{"formula": "tetragonal Mn₂HfNa₂As₂O₂", "sg": "I4/mmm, tetragonal", "xc": "r2SCAN meta-GGA", "largest atomic moment [μB]": 3.89, "magnetisation [T]": 0.00, "lead of parallel spins over the best other order [meV per magnetic atom]": -536.4}